At the PBEsol level, Mg2SnO4 in I-42d (remark: doubtful) shows a harmonic average of the effective mass of holes over crystal directions of 2.721 mₑ.